First-principles data

Task: estimate the r2SCAN+rVV10 result for Cr<sub>2</sub>O<sub>3</sub>F<sub>3</sub> [Fdd2].
Answer: E<sub>form</sub> -2.3 eV atom⁻¹

Task: estimate the DFT-r2SCAN result for VLiNa<sub>2</sub>O<sub>4</sub> [Fdd2].
Answer: E<sub>form</sub> -2.3 eV atom⁻¹

Task: estimate the DFT-r2SCAN result for Al<sub>2</sub>Sr [I4<sub>1</sub>/amd].
Answer: E<sub>form</sub> -0.2 eV atom⁻¹

Q: What does DFT-r2SCAN give for CrLaSe<sub>3</sub> [Cmcm]?
A: The E<sub>form</sub> is -1.6 eV atom⁻¹.

Task: estimate the r2SCAN+rVV10 result for BaH3BO4 [P63].
Answer: E<sub>form</sub> -2.0 eV atom⁻¹

Q: What does DFT-r2SCAN give for K2Np3O10 [I4/mmm]?
A: The E<sub>form</sub> is -2.8 eV atom⁻¹.

Q: What does r2SCAN+D4 give for ThPt2 [I4/mmm]?
A: The E<sub>form</sub> is -1.3 eV atom⁻¹.

Task: estimate the DFT-r2SCAN result for Ba2CoRuO6 [C2/m].
Answer: E<sub>form</sub> -2.1 eV atom⁻¹

Task: estimate the DFT-r2SCAN result for HfNi4Si [Cmmm].
Answer: E<sub>form</sub> -0.6 eV atom⁻¹

Task: estimate the r2SCAN+rVV10 result for Sb<sub>2</sub>O<sub>2</sub>S [Cc].
Answer: E<sub>form</sub> -0.9 eV atom⁻¹

Q: What does DFT-r2SCAN give for monoclinic AuCl4PdRb [C2/m, no. 12]?
A: The E<sub>form</sub> is -1.0 eV atom⁻¹.

Q: What does DFT-PBE give for Eu2AlTaO6 [Fm-3m]?
A: The E<sub>form</sub> is -3.0 eV atom⁻¹.

Q: What does r2SCAN+rVV10 give for BaSrAl8Te14 [P1]?
A: The E<sub>form</sub> is -0.8 eV atom⁻¹.

Task: estimate the DFT-PBE result for B<sub>2</sub>O<sub>2</sub>S [I4<sub>1</sub>].
Answer: E<sub>form</sub> -1.7 eV atom⁻¹

Q: What does r2SCAN+rVV10 give for CoAgCs<sub>2</sub>Br<sub>6</sub> [I4/mmm]?
A: The E<sub>form</sub> is -1.1 eV atom⁻¹.

Q: What does r2SCAN+rVV10 give for In2TeS [Pm]?
A: The E<sub>form</sub> is -0.5 eV atom⁻¹.